Simulation summary

Formula	Symmetry	Theory	Energy above hull [meV/atom]	Density [g/cm³]
NiCdF<sub>5</sub>	C2/c	r2SCAN+U	13	4.76